Calculations on the SrHf0.75Zr0.25O3/potassium tantalate heterojunction, strained to SrHf0.75Zr0.25O3 (001) with a dielectric-dependent hybrid with spin–orbit coupling yield an E_v(SrHf0.75Zr0.25O3) - E_v(KTaO3) of -0.510 eV, a calculated bandgap of SrHf0.75Zr0.25O3 of 6.275 eV and a calculated bandgap of KTaO3 of 3.557 eV.
Calculations on the Zn0.6875Mg0.3125S0.1875Se0.8125/germanium heterojunction, strained to GaAs (110) with HSE06 with spin–orbit coupling yield an E_v(Zn0.6875Mg0.3125S0.1875Se0.8125) - E_v(Ge) of -1.971 eV, a calculated bandgap of Zn0.6875Mg0.3125S0.1875Se0.8125 of 2.725 eV and a calculated bandgap of Ge of 0.711 eV.
With HSE06 with spin–orbit coupling, we obtain for the MgSe0.6875S0.3125/AlSb0.4375As0.5625 heterojunction, strained to InP (110) an E_v(MgSe0.6875S0.3125) - E_v(AlSb0.4375As0.5625) of -2.149 eV, a calculated bandgap of MgSe0.6875S0.3125 of 3.611 eV and a calculated bandgap of AlSb0.4375As0.5625 of 1.565 eV.
Calculations on the Ga0.875In0.125N/In0.0625Al0.1875Ga0.75N heterojunction, strained to Ga0.875In0.125N (0001) with HSE06 with spin–orbit coupling (remark: this method failed a lab check: barrier for holes) yield an E_v(Ga0.875In0.125N) - E_v(In0.0625Al0.1875Ga0.75N) of 0.182 eV.